{"formula": "third intermediate in the aqueous cleavage of the Si-O bond of SiF3-OSiH3 (a cluster model of SiO2) by HCl", "case": "3 further explicit waters, etchant at 1 mol/L, its parts already together, associative path; at this point: adduct", "xc": "B3LYP-D4/C-PCM", "Si-O distance (bond to the leaving group) [Å]": 1.880, "Si-Cl distance (new bond) [Å]": 2.214, "angle between the new bond and the bond to the leaving group [degrees]": 90}